Computed values

HSE06 hybrid DFT gives the Si$_{Ga}$–N$_{As}$ complex in GaAs (charge 0, spin 1/2, about Cs symmetry, nucleus: Ga with 4 As at 2.45 to 2.48 Å, 6.7 Å from the atom with the most spin, mean of 2 alike) (remark: this charge is never the stable one; probably depends on the cell's size; rough, as it's sensitive to the k-mesh; the isotropic part lacks core polarization) a ⁶⁹Ga principal hyperfine coupling constant (smallest in magnitude) of 102 MHz, a ⁶⁹Ga A-tensor eigenvalue of intermediate magnitude of 103 MHz and a ⁶⁹Ga A-tensor eigenvalue of largest magnitude of 107 MHz.

HSE06 hybrid DFT gives the Si$_{Ga}$–Li$_{Ga}$ complex in GaN (charge +1, spin 1, about C1 symmetry, nucleus: Ga with 4 N at 1.93 to 1.98 Å, 1.94 Å from the atom with the most spin) (remark: the isotropic part lacks core polarization) a ⁶⁹Ga principal hyperfine coupling constant (smallest in magnitude) of -56.4 MHz, a ⁶⁹Ga A-tensor eigenvalue of intermediate magnitude of -58.8 MHz and a ⁶⁹Ga A-tensor eigenvalue of largest magnitude of -60.2 MHz.

HSE06 hybrid DFT gives Re$_{Ga}$ in β-Ga$_2$O$_3$ (charge +1, spin 3/2, on the Ga site with 6 O at a mean 2.00 Å, about Cs symmetry, nucleus: Ga with 6 O at 1.91 to 2.14 Å, 3.15 Å from the atom with the most spin, mean of 2 alike) (remark: the isotropic part lacks core polarization) a ⁶⁹Ga principal hyperfine coupling constant (smallest in magnitude) of 33.5 MHz, a ⁶⁹Ga A-tensor eigenvalue of intermediate magnitude of 33.5 MHz and a ⁶⁹Ga A-tensor eigenvalue of largest magnitude of 36.7 MHz.